ordered Mg0.5Cd0.25Hg0.25Te in P3m1; GGA-PBEsol; calculated largest spacing between adjacent energy levels near the Fermi level: 0.567 eV; calculated gap between the highest occupied and lowest unoccupied levels: 0.567 eV
YVO4 in I41/amd; LDA; calculated largest spacing between adjacent energy levels near the Fermi level: 2.869 eV; calculated gap between the highest occupied and lowest unoccupied levels: 2.869 eV; vs observed: band gap 3.7 eV (phosphor host, Eu activated)
double perovskite La2FeCoO6 in R-3, Ge substitutional on Co, 1 of 4 replaced; r²SCAN+rVV10; calculated largest spacing between adjacent energy levels near the Fermi level: 1.033 eV; calculated gap between the highest occupied and lowest unoccupied levels: 0.000 eV
YCo3O6 in C2/m, Ir substitutional on Co (site 1 of 2), 1 of 9 replaced; HSE; calculated largest spacing between adjacent energy levels near the Fermi level: 2.939 eV; calculated gap between the highest occupied and lowest unoccupied levels: 2.939 eV